{"formula": "vacant O site with fluorine introduced, located close to where amorphous Al₂O₃ meets the (001) face of bixbyite In₂O₃", "case": "in the amorphous Al₂O₃, 1.2 Å away from interface 1", "xc": "HSE06 hybrid DFT", "remark": "one site in one model; a lower structure may be missing; not checked against measurements", "binding energy (positive if bound) relative to interstitial F 5.2 Å into the amorphous Al2O3 (Fermi level at the VBM of bixbyite In2O3) [eV]": 1.95}